Simulation summary

When a lone Fe ad-atom on Cu(111) is calculated with RPBE (remark: the same calculation in r2SCAN+rVV10 missed its lab check on metal adatoms), the E_ads (vs. isolated atom, negative = bound) is -2.362 eV. We ran RPBE on a single Mo adatom on one layer of pseudomorphic Rh on Ru(0001) (remark: the same calculation in r2SCAN+rVV10 missed its lab check on metal adatoms; the added element's arrangement is assumed) and found that its E_ads (vs. isolated atom, negative = bound) is -4.117 eV.